Simulation summary

PBE run on PdAu6AgIn2 [P3m1] (remark: doubtful) finished: electronic DOS in a window of about ±0.2 eV centered on the Fermi energy = 0.342 states/eV per atom
PBEsol run on InAlSb2 [P3m1] finished: mass density = 5.022 g/cm^3, average nearest-neighbour interatomic distance = 2.710 Å, unit-cell parameter a = 4.469 Å, length of lattice vector c = 7.366 Å, Al-site bond length averaged over the 4 nearest neighbours = 2.701 Å
LDA run on MgTiO3 [No. 99], at 10 GPa (remark: doubtful) finished: hole eff. mass (directional harmonic avg.) = 1.415 m_e
MEAM (force field) run on MnFe7 [No. 10], +1% biaxial strain in the (001) plane finished: mean atomic volume = 11.9 Å³ per atom
LAK run on Y2PtSnO6 [No. 148] (remark: doubtful: it includes the strain energy of another functional's geometry) finished: formation energy from the elements = -2.34 eV/atom
GFN1-xTB (tight binding) run on AlB3N4 [No. 44], at 4 GPa finished: CBM effective mass = 0.66 m_e
PBE run on Ca3Al2N4 [C2/c], +2% uniaxial strain along [001] finished: longest Al bond length in the first coordination shell = 1.975 Å, average lateral strain = -0.486 %
r2SCAN run on SrAgMnF6 [No. 15] finished: largest single-site spin moment (m_max) = 3.770 μ_B